Computed values

With r2SCAN+rVV10, we obtain for the band of the rock of CH3 bonded to N (the 3rd highest in wavenumber of 3 such; 2 modes per cell) at the reacting site after the step O-H* + Mo(NtBu)2(NMe2)2 → O-Mo(NtBu)2(NMe2)* + HNMe2 on low-cristobalite SiO2(101) (single-silanol coverage: 4.9 nm⁻²) (1.6 nm² surface cell) (remark: the product may have lower forms) a portion of the band attributable to the stated motion of 73 %.
Calculations on the band of the rock of CH3 bonded to Si (mixed with the wag of SiH2 bonded to C and Si; 2 modes per cell) at the reacting site after the step SiH3CH3(g) → SiH2CH3* + H* (at an adatom and the nearest rest atom (bare Si and bare Si)) on clean Si(111)-2×2 with adatoms (1.5 nm² surface cell) with r2SCAN+rVV10 (remark: the product may have lower forms) yield a portion of the band attributable to the stated motion of 59 %.
With r2SCAN+rVV10, we obtain for the band of the twist of NH2 bonded to Hf and Si (one mode per cell) at the reacting site after the step N-H* + Hf(NMe2)4 → N-Hf(NMe2)3* + HNMe2 on β-Si3N4(0001) with 6.0 NH2 and 6.0 NH per nm² (1.5 nm² cell) (remark: the product may have lower forms) a portion of the band attributable to the stated motion of 49 %.
With r2SCAN+rVV10, we obtain for the band of the skeletal bend at Hf bonded to seven O (mixed with the symmetric Hf-O stretch of OH bonded to two Hf; skeletal bend at Hf bonded to two Cl and four O; 2 modes per cell) at the reacting site after the step O-HfCl3* + H2O → O-HfCl2(OH)* + HCl (earlier: HfCl4 binds at O-H and loses Cl as HCl) on OH-covered monoclinic HfO2(-111) (2.3 terminal OH nm⁻², 2.3 bridging OH nm⁻²) (1.3 nm² surface cell) (remark: the product may have lower forms; less sure, as it couples to atoms that were held) a portion of the band attributable to the stated motion of 40 %.
Calculations on the band of the rock of CH3 bonded to N (mixed with the antisymmetric deformation of CH3 bonded to N; the highest in wavenumber of 3 such; 3 modes per cell) at the reacting site after the step Si-H* + Hf(NMe2)4 → Si-Hf(NMe2)3* + HNMe2 on Si0.5Ge0.5(100)-(2×1):H (one H bonded to each dimer atom) (1.2 nm² surface cell) with r2SCAN+rVV10 (remark: one random arrangement of the alloy; the product may have lower forms) yield a portion of the band attributable to the stated motion of 58 %.